[HSE06] Sc₃O (P6₃22, hexagonal), +1% biaxial strain in the (0001) plane: calculated band gap Eg = 0.00 eV
[rVV10] C₁₂H₁₄Ru (P2₁2₁2₁, orthorhombic), at 3 GPa: frequency of the lowest Γ-point optical mode (negative values denote imaginary frequencies) = 47.48 cm-1
[GFN1-xTB (tight binding)] Cu7In (Fm-3m): longitudinal acoustic velocity (polycrystalline average) = 3.662 km/s, shear sound speed (polycrystalline) = 1.595 km/s, Debye characteristic temperature from elastic data = 218.2 K
[HSE06] HfZr₂SiC₄ (P3m1, trigonal), at 2.5 GPa: me* = 0.53 m0
[r2SCAN+D3(BJ)] C16H12Te2 (P21/c): average volume per atom = 11.9 Å3/atom
[PBEsol] K₂Sb₂SSe₃ (P1, triclinic), at 6 GPa: average volume per atom = 23.8 Å3/atom
[PBEsol+SOC] Cu₂SnO₄ (C2/m, monoclinic): mean density of states in a window of roughly ±0.2 eV centred on EF = 0.400 states/eV per atom, maximum local spin moment = 0.578 μB, maximum absolute site-resolved orbital moment m_orb = 0.075 μB
[r2SCAN] MgFeIr2 (Fm-3m): average volume per atom = 14.0 Å3/atom